Computed values

Compound, Space group, Theory, Result
GeKSe4Y, No. 4, r2SCAN+rVV10, "m*_DOS (electrons) 3.0 m_e; CB effective density of states at 300 K 1.3e+20 cm⁻³; energy distance from the lowest conduction band to the next 0.23 eV; m_h* 0.80 m_e; m*_DOS,h 1.6 m_e; VB effective density of states at 300 K 5.3e+19 cm⁻³"
NaPmIn2I6, R3, r2SCAN+rVV10, "m*_DOS (electrons) 4.4 m_e; CB effective density of states at 300 K 2.3e+20 cm⁻³; energy distance from the lowest conduction band to the next 0.00 eV; m_h* 2.2 m_e; m*_DOS,h 2.5 m_e; VB effective density of states at 300 K 9.9e+19 cm⁻³"
C4H9NO3, No. 19, r2SCAN+rVV10, "m*_DOS (electrons) 17 m_e; CB effective density of states at 300 K 1.8e+21 cm⁻³; energy distance from the lowest conduction band to the next 0.00 eV; m_h* 2.9 m_e; m*_DOS,h 5.0 m_e; VB effective density of states at 300 K 2.8e+20 cm⁻³"
IO4Tl, No. 88, r2SCAN meta-GGA, "m*_DOS (electrons) 2.1 m_e; CB effective density of states at 300 K 7.5e+19 cm⁻³; energy distance from the lowest conduction band to the next 0.52 eV; m_h* 3.8 m_e; m*_DOS,h 8.5 m_e; VB effective density of states at 300 K 6.2e+20 cm⁻³"
Cd2RuF8, C2/m, r2SCAN meta-GGA, "m*_DOS (electrons) 30 m_e; CB effective density of states at 300 K 4.2e+21 cm⁻³; energy separation to the next conduction band of the same spin 0.00 eV; m*_DOS,h 29 m_e; VB effective density of states at 300 K 4e+21 cm⁻³; valence-band separation E_v1 − E_v2 within the VBM spin channel 0.71 eV"
indium gallium chromium fluoride InGaCrF6, No. 5, r2SCAN+U, "m*_DOS (electrons) 2.6 m_e; CB effective density of states at 300 K 1e+20 cm⁻³; energy separation to the next conduction band of the same spin 0.54 eV; opposite-spin CB edge relative to the overall CB minimum 0.32 eV; m_h* 26 m_e; m*_DOS,h 13 m_e"
beta-Li2SO4, P21/c, r2SCAN meta-GGA, "m*_DOS (electrons) 0.64 m_e; CB effective density of states at 300 K 1.3e+19 cm⁻³; energy distance from the lowest conduction band to the next 1.71 eV; m_h* 16 m_e; m*_DOS,h 21 m_e; VB effective density of states at 300 K 2.5e+21 cm⁻³"
As2Co8O16Te, No. 14, r2SCAN+U, "m*_DOS (electrons) 0.54 m_e; CB effective density of states at 300 K 1e+19 cm⁻³; energy separation to the next conduction band of the same spin 0.55 eV; m_h* 12 m_e; m*_DOS,h 8.6 m_e; VB effective density of states at 300 K 6.3e+20 cm⁻³"
cesium uranium tantalum sulfide CsUTaS6, No. 149, r2SCAN+rVV10, "m*_DOS (electrons) 24 m_e; CB effective density of states at 300 K 2.9e+21 cm⁻³; energy distance from the lowest conduction band to the next 0.01 eV; m_h* 1.7 m_e; m*_DOS,h 1.9 m_e; VB effective density of states at 300 K 6.7e+19 cm⁻³"
magnesium technetium fluoride MgTcF6, No. 163, r2SCAN meta-GGA, "m*_DOS (electrons) 30 m_e; CB effective density of states at 300 K 4.1e+21 cm⁻³; energy separation to the next conduction band of the same spin 0.00 eV; m_h* 50 m_e; m*_DOS,h 35 m_e; VB effective density of states at 300 K 5.1e+21 cm⁻³"
rubidium bismuth protactinium oxide Rb3BiPa2O9, No. 164, r2SCAN meta-GGA, "m*_DOS (electrons) 10 m_e; CB effective density of states at 300 K 8.5e+20 cm⁻³; energy distance from the lowest conduction band to the next 1.36 eV; m_h* 1.3 m_e; m*_DOS,h 2.8 m_e; VB effective density of states at 300 K 1.1e+20 cm⁻³"
Mn4O12P3Rb, No. 58, r2SCAN+U, "m*_DOS (electrons) 0.53 m_e; CB effective density of states at 300 K 9.5e+18 cm⁻³; energy separation to the next conduction band of the same spin 0.28 eV; m_h* 5.9 m_e; m*_DOS,h 5.6 m_e; VB effective density of states at 300 K 3.3e+20 cm⁻³"